Simulation summary

## rhombohedral Sb2Te3, scheme: MBD-FI, parts: layers
HSE06+MBD-FI results
HSE06+MBD-FI exfoliation energy: 15.3 meV Å⁻²

## BiOCl (P4/ncc), scheme: MBD-FI, parts: layers
HSE06+MBD-FI (on r²SCAN+rVV10's structures) results
HSE06+MBD-FI exfoliation energy: 6.0 meV Å⁻²

## ordered Na0.5Li0.5MoOBrF4 (P-1), scheme: MBD-FI, parts: layers
HSE06+MBD-FI results
remark: unreliable with an alkali metal
HSE06+MBD-FI exfoliation energy: 8.0 meV Å⁻²